{"compound": "PbBi2TiO6", "space_group": "R32, No. 155", "system": "at 6 gigapascals", "method": "r2SCAN meta-GGA", "lattice constant a [Å]": 5.998, "lattice constant c [Å]": 14.72, "density [g/cm³]": 8.354, "mean distance to the nearest neighbour [Å]": 2.055, "mean distance from the Bi site to its 6 nearest neighbours [Å]": 2.329}
{"compound": "Bi4S3Se3", "system": "sheet", "method": "SCAN", "electron affinity [eV]": 5.28}
{"compound": "carbon (C)", "space_group": "Ia-3, No. 206", "expt.": "C (diamond): smallest direct gap = 7.3 eV (E0' transition)", "method": "PBE0", "theoretical smallest direct gap [eV]": 4.316}
{"compound": "Ta4MoS8", "space_group": "P-3m1, No. 164", "method": "optB88-vdW", "volume [Å³ per atom]": 18.2}
{"compound": "Ta3Al5", "space_group": "Pmmm", "method": "SCAN", "density of states within about 0.2 eV of the Fermi level [states/eV per atom]": 0.464}
{"compound": "titanium monosilicide (TiSi)", "space_group": "Cmmm, No. 65", "system": "+0.8% strain applied along the [001] axis", "method": "DFT-LDA", "density of states within about 0.2 eV of the Fermi level [states/eV per atom]": 0.541, "energy relative to the unstrained cell [meV/atom]": 0.482, "uniaxial stress, positive in tension [GPa]": 1.453}
{"compound": "MgSi2", "space_group": "P-3m1", "method": "MACE-MPA-0 (machine-learned potential)", "lowest optical phonon at the zone centre (negative if imaginary) [cm⁻¹]": 127.2}
{"compound": "Cd4SSeTe2", "space_group": "P3m1, No. 156", "method": "DFT (PBE)", "remark": "doubtful: the gap is so narrow that the bands may be crossed or inverted", "theoretical smallest direct gap [eV]": 0.071}
{"compound": "CuZnS2", "space_group": "P-4m2", "method": "DFT (PBE)", "density of states within about 0.2 eV of the Fermi level [states/eV per atom]": 0.679, "mean Fermi velocity [10⁵ m/s]": 3.233}
{"compound": "GaAl2P2As", "space_group": "Imm2", "system": "+3% shear strain between [001] and [100]", "method": "DFT (PBEsol)", "remark": "without LO-TO splitting", "top optical phonon [cm⁻¹]": 435}
{"compound": "ScNbP2", "space_group": "Pmc2_1, No. 26", "method": "DFT (PBEsol)", "energy of formation [eV per atom]": -1.01}
{"compound": "rutile hafnium oxide", "space_group": "P4_2/mnm, No. 136", "system": "+2.4% strain applied along the [100] axis", "expt.": "unstrained HfO2 (phase not stated): electronic permittivity = 4 (refractive index squared)", "method": "DFT (PBEsol)", "lowest optical phonon at the zone centre (negative if imaginary) [cm⁻¹]": 96.74, "mean electronic relative permittivity": 4.722}